## Na14Cd2O9 (No. 147), electron transport
r2SCAN+SOC results
absolute Seebeck coefficient S(T = 900 K) at doping level N = 1e+18 cm⁻³: -505 uV/K
absolute Seebeck coefficient S(T = 900 K) at doping level N = 1e+19 cm⁻³: -310 uV/K
absolute Seebeck coefficient S(T = 900 K) at doping level N = 1e+20 cm⁻³: -135 uV/K

## wurtzite BeO (No. 186), electron transport
HSE06+SOC results
absolute Seebeck coefficient S(T = 900 K) at doping level N = 1e+18 cm⁻³: -568 uV/K
absolute Seebeck coefficient S(T = 900 K) at doping level N = 1e+19 cm⁻³: -371 uV/K
absolute Seebeck coefficient S(T = 900 K) at doping level N = 1e+20 cm⁻³: -184 uV/K

## sulfohalite (Na6(SO4)2ClF), electron transport
r2SCAN+SOC results
absolute Seebeck coefficient S(T = 900 K) at doping level N = 1e+18 cm⁻³: -560 uV/K
absolute Seebeck coefficient S(T = 900 K) at doping level N = 1e+19 cm⁻³: -363 uV/K
absolute Seebeck coefficient S(T = 900 K) at doping level N = 1e+20 cm⁻³: -177 uV/K

## MgSnAsP (No. 9), p-type carriers
HSE06+SOC results
absolute Seebeck coefficient S(T = 900 K) at doping level N = 1e+18 cm⁻³: 678 uV/K
absolute Seebeck coefficient S(T = 900 K) at doping level N = 1e+19 cm⁻³: 481 uV/K
absolute Seebeck coefficient S(T = 900 K) at doping level N = 1e+20 cm⁻³: 292 uV/K
absolute Seebeck coefficient S(T = 900 K) at doping level N = 1e+21 cm⁻³: 135 uV/K